Calculations on a surface O atom (bonded to Si, and to Si of the adsorbate; 0.1 Å above the adsorbate-free surface's top heavy atom) beside the adsorbed product of the step O-H* + Si2H6 → O-SiH3* + SiH4 on SiO2(101) (α-cristobalite, single SiOH: 4.9 nm⁻²) (coverage = 0.61/nm2) with r2SCAN on r2SCAN+rVV10 geometries (remark: the product may have lower forms) yield a Bader effective charge of oxygen in the ground state of -1.64 e and a final-state partial charge on O from Bader analysis, including the charge of the core hole of -0.91 e.
With RPBE//rev-vdW-DF2, we obtain for the elementary step Al(Me-amd)(CH3)2* → Al(CH3)2* + Me-amd* on the Al/Ir-terminated IrAl (110) facet (Me-amd: N,N'-dimethylacetamidinate) (remark: this method puts whole depositions too far uphill) an energy change of the surface reaction, each species adsorbed on its own of -0.15 eV.
With DD-PBE0 + transition-state theory with r2SCAN prefactors, we obtain for an O vacancy in amorphous In-Ga-Zn oxide (In:Ga:Zn = 2:1:3) (162-atom sample no. 5) (remark: a learned potential made the glass; not checked against measurements) an activation energy for defect diffusion (charge +2, 100–400 °C) of 1.37 eV and a log10 of the frequency factor D0 for diffusion in cm²/s, charge +2, 100–400 °C of -2.4.
Calculations on an O atom (bonded to 1 Ga and 2 Zn; 2.86 Å from the defect) at interstitial H (charge +1; as a hydroxyl; nearest metals Ga at 2.3 Å, Zn at 2.6 Å, Zn at 2.8 Å, Ga at 3.3 Å and In at 3.5 Å) in low-density amorphous InGaZnO4 (5.24 g/cm³) with r2SCAN (remark: such values missed their lab check; a learned potential made the glass) yield a C_Q(¹⁷O) of 5.56 MHz and a ηQ of 0.30.
With r2SCAN ΔSCF on r2SCAN+rVV10 geometries, we obtain for a C atom (bonded to 3 H and Al; one of 3 alike) of intact adsorbed AlMe3 on Al2O3 (amorphous, 7.2 surface OH per nm²) (coverage = 0.90/nm2) (remark: not checked against measurements; one small patch, and a learned potential made the glass; the surface is metastable, as it has a lower form; at best metastable, as a reacted form is lower; a bond of the surface opens) a C 1s core-level shift (CLS) referenced to C coordinated by 3 H and Al in the free AlMe3 molecule of -1.58 eV, an initial-state contribution to ΔEB(C 1s), referenced to the C site with one Al and 3 H neighbors in Al(CH3)3(g) of -0.76 eV and a final-state (screening) part of the C 1s shift (relative to C bonded to 3 H and Al in gaseous AlMe3) of -0.82 eV.
With r2SCAN, we obtain for a Si dangling bond (backed by two O and one Ge) with added F near the interface of SiO2 on Ge(001) (a-SiO2 side of interface 2, d = 1.1 Å) (remark: one site in one model; the site was built around H, so may be tight; a lower structure may be missing; not checked against measurements) a BE relative to gas-phase atomic F (EF − EV = 0 in Ge, positive = favorable binding) of 5.56 eV, an energy required to remove F as a free atom with EF at the center of the Ge bandgap of 5.69 eV and a binding energy referenced to a single F atom in vacuum (n-type limit with EF at the Ge CBM, positive for exothermic binding) of 5.82 eV.
With HSE06 (relaxed in HSE06), we obtain for a-In-Ga-Zn-O (In:Ga:Zn = 1:2:1) containing an H_i defect (Fermi level at the conduction band edge, relative to ½H2) (remark: a learned potential made the glass; not checked against measurements; some of its traps are shallow in r2SCAN, and may ionise in a larger cell) a formation energy standard deviation among defect sites, charge -1 of 0.39 eV.
Calculations on the gas-phase dissociative ionization e⁻ + SiMe2(NHMe) → SiMe(NHMe) + CH3⁺ + 2 e⁻ with PBE0-D3(BJ)//ωB97X-D3(BJ) (remark: not checked against measurements) yield a thermodynamic threshold (T = 0 K) of 12.13 eV.
With rev-vdW-DF2, we obtain for Al(C2H5)I(ads) → Al(C2H5)(ads) + I(ads) on Al3Sc(111) with mixed Al/Sc termination a TS Al···I distance (bond cleavage) of 3.11 angstrom, a transition-state imaginary-mode wavenumber with immobile slab atoms, sign dropped of 51 1/cm, a total net Bader charge of the adsorbed species in the TS geometry of -0.48 e and a zero-point vibrational energy correction to the forward reaction barrier of -0.01 eV.
With HSE06 on r2SCAN geometries, we obtain for an ordered alloy with tin at a site fraction x = 1/2 on the germanium sublattice of Ge in Fd-3m (electrically neutral F-43m cell of GeSn, shear loading along [11-2] on (111), fully relaxed apart from the imposed shear) (remark: on a coarse k-mesh that may miss the band edges) an energy gap Eg at the strain where the r2SCAN stress is largest (top of the filled states to bottom of the empty states, vanishing if the solute adds free electrons or holes) of 0.00 eV.
With r2SCAN with spin–orbit coupling + Boltzmann transport with a constant mean free path, we obtain for LaCu2Sn2 in P4/nmm (r2SCAN structure) (remark: not checked against measurements) a transverse ordinary magnetoresistance Δρ/ρ0 (three-axis mean, B × mean free path = 100 T·nm) of 4.0 %, a transverse ordinary magnetoresistance Δρ/ρ0 (three-axis mean, B × mean free path = 1000 T·nm) of 71 %, a three-axis-averaged longitudinal orbital magnetoresistance at Bλ = 100 T·nm of 2.0 % and a three-axis-averaged longitudinal orbital magnetoresistance at Bλ = 1000 T·nm of 28 %.
With r2SCAN-D4//PBE0-D3(BJ), we obtain for the gas-phase reaction TiCl4(OH2) → TiCl4 + H2O (remark: not checked against measurements) a BDE_298 of 32.4 kJ mol⁻¹.
Calculations on Gd-substituted polar orthorhombic ZrO2 with Gd on 6.25% of cation sites and 1.56% of the O sites vacant to compensate it (fully relaxed Zr30Gd2O63 supercell, one special quasi-random structure) with r2SCAN+rVV10 yield a Gd effective coordination number of 6.9, a d_mean(Gd), bond length of 2.323 angstrom, a Zr effective coordination number of 6.6, a d_mean(Zr), bond length of 2.143 angstrom, an O effective coordination number of 3.4 and a d_mean(O), bond length of 2.148 angstrom.
Calculations on SiI4 adsorbed on bare anatase TiO2(101) (coverage 0.86 per nm², reacted: split into SiI3 (on O and Ti) and I (on Ti), 1 I-Si bond opened) with rev-vdW-DF2//r2SCAN+rVV10 (remark: not checked against measurements; other products may be lower) yield an energy change on reactive adsorption of the gas-phase molecule (negative if exothermic) of -1.53 eV.
With r2SCAN+rVV10, we obtain for the reaction Y-O + H2O → Y-OH + H-O of one molecule with one Y-O bond in Y2Si2O7 in the amorphous state (one scissile bond of 2.39 Å picked for a low-energy TS, attacked Y centre bearing 8 O, departing O bearing 1 Si and 2 Y at 92° and 112° to the scissile bond) (remark: a learned potential made the glass) a calculated Γ-point band gap of the cell before the molecule is introduced of 4.62 eV.
With HSE06, we obtain for Al-site Co in wurtzite AlN (remark: a charge may not be stable; this method missed its lab check) a lowest thermodynamically stable charge state of -2 e.
Calculations on a freestanding (110) thin film (t = 1.81 nm) of tetragonal MoSi2 in I4/mmm (8 atomic planes, ordered array of 5.6 H adatoms per nm² on the upper surface, at 300 K, current flow in the [1-1-1] direction) with PBEsol on rescaled r2SCAN geometries (remark: not checked against measurements) yield a ballistic Landauer conductance per width of 5.86 G₀/nm, an area-normalized ballistic conductance of 0.251 ×10¹⁵ S/m², a (G_bal/A)/(G_bal/A)_bulk of 1.61, a CRTA conductivity divided by the bulk value at identical τ of 1.17 and a ballistic conductance relative to the clean film along the same crystal direction of 0.802.
With RPBE//r2SCAN+rVV10, we obtain for the reaction H(g) + CH3* → CH2* + H2(g) (abstraction by a radical) at a surface C atom on otherwise H-terminated 4H-SiC(000-1) (H on an adjacent C, 0.98 nm² surface cell) (remark: not checked against measurements) a ΔE_ads before reaction (negative if bound) of 0.08 eV, a reaction energy from separated reactants to separated products of -0.47 eV, an energy of reaction from isolated reactants to adsorbed products, before any product desorbs of -0.46 eV and a desorption energy of the gaseous product of -0.01 eV.
Calculations on orthorhombic CaRh2B2 in Fddd (relaxed using the r2SCAN functional, a the shortest axis and c the longest) with r2SCAN yield a product of bulk resistivity and electron mean free path for current along a, with constant mean free path of 34.7 ×10⁻¹⁶ Ω m², a ρ₀λ product along b (constant mean free path approximation) of 32.9 ×10⁻¹⁶ Ω m², a resistivity–mean free path product for transport along c, constant-λ approximation of 63.5 ×10⁻¹⁶ Ω m² and a ρ×λ figure of merit (constant mean free path, from the isotropic average of the conductivity tensor) of 40.1 ×10⁻¹⁶ Ω m².
With ωB97M-V/C-PCM//B3LYP-D4, we obtain for the aqueous oxidation of the Si-Si bond of SiH2(OH)-SiH2BH3⁻ (a cluster model of boron-doped silicon) by peracetic acid (1 M etchant, +3 explicit H2O, multi-step oxidation) (remark: this method missed its lab check) a ΔG of the reactant complex vs. separated reactants (25 °C) of 21.4 kJ mol⁻¹, a first transition-state free energy referenced to the reactants at infinite separation (silicon–oxygen bond formation, 25 °C) of 97.8 kJ mol⁻¹, a ΔG(INT) vs. separated reactants (adduct, 25 °C) of 43.6 kJ mol⁻¹, a Gibbs energy of the second transition state relative to the separated reactants (2 Si-O bonds form, Si-Si breaks and O-O breaks, 25 °C) of 99.2 kJ/mol and a Gibbs free energy of the product complex relative to the separated reactants at 25 °C of -521.4 kJ mol⁻¹.
With rev-vdW-DF2, we obtain for a 4-layer WSe2 nanosheet with AbA–BcB–AbA–BcB interlayer registry (stacking sequence read from the bottom up, capital letters denote anions) (remark: not checked against measurements) a V_2 − V_1 (mean electrostatic potential at each layer's atoms, layers numbered from the bottom) of -41.0 mV, a V_3 − V_2 (mean electrostatic potential at each layer's atoms, layers numbered from the bottom) of 50.3 mV and a V_4 − V_3 (mean electrostatic potential at each layer's atoms, layers numbered from the bottom) of -60.9 mV.
With r2SCAN-D4//ωB97X-D3(BJ), we obtain for the gas-phase dissociative ionization e⁻ + In(allyl)Me → InMe⁺ + allyl + 2 e⁻ (remark: not checked against measurements) a thermodynamic threshold (T = 0 K) of 7.77 eV.
Calculations on C2H⁺ formation from gas-phase C2H2 (e⁻ + C2H2 → C2H⁺ + H + 2e⁻) (parent molecule: acetylene) with CCSD(T)//ωB97X-D3(BJ) yield a thermodynamic threshold (T = 0 K) of 17.27 eV.
Calculations on the intrinsic Frank partial in cubic AlAs in F-43m (b = 1/3⟨111⟩, ξ = ⟨110⟩, SF plane (111), best core geometry from the search, dipole configuration under periodic boundary conditions, core spacing 17 Å) with HSE06 on r2SCAN geometries (remark: not checked against measurements; a split core, whose energy depends on the cell) yield a total energy per unit length of dislocation line, E_core + Eel + ESF, Al/As core average of 1.036 eV/Å.